{"compound": "initially bare Si(100), with buckled dimers (p(2×2)), then modified (added HF: 3.4 per nm²)", "system": "recoil ejection of SiF from the surface, kick along the outward normal to the group SiF as a whole, which has 3 Si-Si bonds to the surface and whose Si lies 1.51 Å below the highest atom, 1.18 nm² cell at 0 K, one trajectory after a recoil of 8.667 eV", "method": "r2SCAN molecular dynamics", "maximum retarding force on the recoiling SiF fragment [eV/Å]": 4.67, "height gain of the SiF at peak restoring force [Å]": 0.990, "polar emission angle of SiF on clearing the surface [degrees]": 46, "lateral KE of the ejected SiF as it comes clear [eV]": 0.57, "rotation-vibration kinetic energy of the SiF fragment as it breaks free of the surface [eV]": 0.07, "slab KE as the SiF fragment clears the surface [eV]": 0.75}